Crystal  Symmetry  Case  Functional  Ionization potential [eV]
Sr2MoO4  Cmce  (001)-oriented surface  r2SCAN+U  2.47
MnOCl  P21/m  (001) surface  r2SCAN+rVV10  7.15